First-principles data

Formula	Symmetry	System	Theory	Remark	Isotropic ⁶⁹Ga hyperfine coupling a [MHz]	Axial ⁶⁹Ga hyperfine coupling b (A∥ = a + 2b) [MHz]
wurtzite GaN	P6_3mc, hexagonal	Ti_i center, charge +1, spin 3/2, about C3v symmetry, nucleus: Ga with 4 N at 1.92 to 2.04 Å and 1 Ti at 2.56 Å, 2.56 Å from the atom with the most spin, mean of 3 alike	HSE	the ground state is unsure; the isotropic part lacks core polarization	-18.8	3.02